formula & symmetry & system & functional & remark & surface energy [J/m²] \\
\hline
trigonal Al$_2$PAs(11$\bar{2}$0) surface & P3m1 & 3.9 Å film & PBE & doubtful: it includes the strain energy of another functional's geometry & 0.62 \\